{"formula": "a-Ge–Sb–Se (42 at.% Ge, 23 at.% Sb and 35 at.% Se)", "xc": "r2SCAN with HSE06's shift", "remark": "a learned potential made the glass", "refractive index n at λ = 1550 nm": 4.416}
{"formula": "amorphous Ge36Sb34Te30", "xc": "r2SCAN with HSE06's shift", "remark": "a learned potential made the glass", "refractive index n at λ = 1550 nm": 5.350}
{"formula": "amorphous Ge34Sb12Te54", "xc": "r2SCAN with HSE06's shift", "remark": "a learned potential made the glass", "refractive index n at λ = 1550 nm": 4.931}
{"formula": "a-Ag–Ge–Te (6 at.% Ag, 11 at.% Ge and 83 at.% Te)", "xc": "r2SCAN with HSE06's shift", "remark": "a learned potential made the glass", "refractive index n at λ = 1550 nm": 5.016}
{"formula": "a-Ge–As–Sb–Se (14 at.% Ge, 50 at.% As, 5 at.% Sb and 31 at.% Se)", "xc": "r2SCAN with HSE06's shift", "remark": "a learned potential made the glass", "refractive index n at λ = 1550 nm": 3.455}
{"formula": "a-Ge–As–Te–Se (32 at.% Ge, 11 at.% As, 24 at.% Te and 33 at.% Se)", "xc": "r2SCAN with HSE06's shift", "remark": "a learned potential made the glass", "refractive index n at λ = 1550 nm": 3.530}
{"formula": "a-Ge–Se–S (36 at.% Ge, 50 at.% Se and 14 at.% S)", "xc": "r2SCAN with HSE06's shift", "remark": "a learned potential made the glass", "refractive index n at λ = 1550 nm": 2.421}
{"formula": "amorphous As34Ge19Te27Se20", "xc": "r2SCAN with HSE06's shift", "remark": "a learned potential made the glass", "refractive index n at λ = 1550 nm": 3.526}
{"formula": "a-Ge–As–Te (16 at.% Ge, 50 at.% As and 34 at.% Te)", "xc": "r2SCAN with HSE06's shift", "remark": "a learned potential made the glass", "refractive index n at λ = 1550 nm": 4.299}
{"formula": "a-Ga–Se (15 at.% Ga and 85 at.% Se)", "xc": "r2SCAN with HSE06's shift", "remark": "a learned potential made the glass", "refractive index n at λ = 1550 nm": 2.751}
{"formula": "a-As–Te–Se (31 at.% As, 50 at.% Te and 19 at.% Se)", "xc": "r2SCAN with HSE06's shift", "remark": "a learned potential made the glass", "refractive index n at λ = 1550 nm": 4.123}
{"formula": "a-Ge–P–Te–Se (44 at.% Ge, 14 at.% P, 24 at.% Te and 18 at.% Se)", "xc": "r2SCAN with HSE06's shift", "remark": "a learned potential made the glass", "refractive index n at λ = 1550 nm": 4.358}